First-principles data

- As2 Ga3 In1 N2 [No. 160], (11-20) slab, 3.6 Å thick layer: HSE06 ionization potential 5.89 eV
- Bi2 Po1 Se2 [No. 160], two-dimensional (2D) nanosheet, 2 layers thick: HISS (remark: doubtful) ionization potential 6.52 eV
- manganese disulphide [No. 186], two-dimensional (2D) nanosheet, 4 layers thick: r2SCAN+rVV10 (remark: doubtful) ionization potential 6.00 eV
- As1 Cu1 O4 [No. 109], (110) slab, 4.5 Å thick layer: r2SCAN ionization potential 8.40 eV
- Ga2 In3 P5 [No. 44], (100) slab, 8.0 Å thick layer: LDA ionization potential 5.40 eV
- calcium fluorotitanate [No. 12], (010) slab, 11.6 Å thick layer: SCAN+rVV10 ionization potential 9.17 eV
- Ag1 F2 Rb1 [No. 166], (11-20) slab, 12.3 Å thick layer: PBEsol ionization potential 4.97 eV
- Cs2SnCl3Br [I4mm], (100) surface, 11.0 Å film: HISS+SOC ionization potential 5.51 eV
- Sn2 Te5 [No. 12], (010) slab, 6.4 Å thick layer: HSE06 ionization potential 4.64 eV
- As2 F12 Mn1 [No. 2], two-dimensional (2D) nanosheet, 2 layers thick: r2SCAN+rVV10 ionization potential 8.56 eV
- Ba4 Bi2 O1 [No. 107], (100) slab, 10.4 Å thick layer: PBEsol+D3(BJ) ionization potential 1.63 eV
- HgGeS [P3m1], (11-20) surface, 10.7 Å film: r2SCAN+SOC ionization potential 5.42 eV